[revPBE] GeTaCSn (#156), at 2 GPa: density of states within about 0.4 eV of the Fermi energy = 0.461 states/eV per atom
[GGA-PBE] TaAsCl (#187), P-6m2-ordered, unlike-pair fraction 0%: density of states within about 0.4 eV of the Fermi energy = 0.494 states/eV per atom
[GGA-PBEsol] HfZr2TaO8 (#115), biaxial ε_∥ = -1%, (100) plane (remark: doubtful): density of states within about 0.4 eV of the Fermi energy = 0.299 states/eV per atom
[PW91] Ag2Cu7Sn2Bi (#156): density of states within about 0.4 eV of the Fermi energy = 0.248 states/eV per atom
[GFN1-xTB (tight binding)] B6N5Sb (#8): density of states within about 0.4 eV of the Fermi energy = 0.083 states/eV per atom
[GGA-PBEsol] ordered CuS0.5Se0.5 (#156), biaxial ε_∥ = -1%, (0001) plane: density of states within about 0.4 eV of the Fermi energy = 0.314 states/eV per atom, strain energy per atom = 2.220 meV/atom, mean in-plane stress (negative in compression) = -1.850 GPa
[PBE+D3(BJ)] MgAg2 (#227) (remark: doubtful: the k-mesh, or the interpolation on it, may be too coarse): density of states within about 0.4 eV of the Fermi energy = 0.407 states/eV per atom
[GGA-PBE] TiNbCN (#8), biaxial ε_∥ = -0.75%, (001) plane: density of states within about 0.4 eV of the Fermi energy = 0.339 states/eV per atom